## H$_{2}$* → 2 H* on Cp-precovered Rh(111) (2.5 Cp/nm²), 1.57 nm² surface supercell
RPBE//rev-vdW-DF2 results
remark: the top lies below the separated reactants or products
E$_{TS}$ − E(separately adsorbed products): 0.60 eV
saddle-point energy with respect to the gaseous reactant: 0.07 eV